{"compound": "Sr3Ag11", "space_group": "C2/m", "system": "Ca substituting for Sr (16-fold site), 1 in 6", "method": "r2SCAN", "density of electronic states g(E) within roughly 0.4 eV on either side of the Fermi level [states/eV per atom]": 0.324}
{"compound": "(11-20)-oriented MgN2V surface", "space_group": "R-3m", "system": "t_film = 4.3 Å", "method": "HSE06", "total magnetic moment per atom [Bohr magnetons per atom]": 0.08}
{"compound": "MgZrGa2", "space_group": "P4/mmm", "system": "neutral Zr-on-Mg antisite, 32-atom cell", "method": "PBEsol", "density of electronic states g(E) within roughly 0.4 eV on either side of the Fermi level [states/eV per atom]": 0.384}
{"compound": "Al3CoIrRh", "space_group": "P4mm", "system": "Pt atom occupying an Ir lattice site, 1-in-4 replacement", "method": "vdW-DF-cx", "density of electronic states g(E) within roughly 0.4 eV on either side of the Fermi level [states/eV per atom]": 0.370, "DOS spin polarization near E_F [%]": 9.34, "total magnetization of the cell [μB]": 1.468, "max. atomic spin moment m_s [μB]": 0.445}
{"compound": "rhombohedral B2Mo", "system": "Ga atom occupying a Mo lattice site, 1-in-8 replacement", "method": "PBEsol", "density of electronic states g(E) within roughly 0.4 eV on either side of the Fermi level [states/eV per atom]": 0.235}
{"compound": "CuAgSnS2Se", "space_group": "P21", "method": "LDA", "remark": "doubtful: it includes the strain energy of another functional's geometry", "excess enthalpy over a mechanical mixture of Cmc21 Ag2SnS2Se and Cmc21 Cu2SnS2Se [meV per atom]": -1.819}
{"compound": "C4N6Nb2SnZr7", "space_group": "Cm", "system": "far configuration", "method": "r2SCAN", "remark": "doubtful: the reference from which the result counts may be unsound", "energy of the pair relative to the two isolated defects [eV]": 0.007}
{"compound": "CoPtNi2", "space_group": "I4/mmm", "system": "(100) surface, 3.6 Å film", "method": "PBEsol+SOC", "surface formation energy [J/m2]": 2.51}
{"compound": "(11-20)-oriented AlCCr2 surface", "space_group": "R-3m", "system": "t_film = 7.0 Å", "method": "r2SCAN", "surface formation energy [J/m2]": 2.10}
{"compound": "Mg2Zn3S2Te3", "space_group": "R3m", "method": "r2SCAN", "calculated E_gap [eV]": 1.12}
{"compound": "Hf2ScTiZr4", "space_group": "P4/mmm", "system": "Mg atom occupying a Ti lattice site, 1-in-4 replacement", "method": "HSE06", "density of electronic states g(E) within roughly 0.4 eV on either side of the Fermi level [states/eV per atom]": 1.029}
{"compound": "wolframite-type MgWO4", "space_group": "P2/c", "measured": "band gap 4.06 eV (wolframite, direct, optical absorption)", "method": "GW (G0W0 from HSE06)", "calculated largest energy gap near the Fermi level [eV]": 5.563, "calculated HOMO-LUMO energy gap ΔE_HL [eV]": 5.563}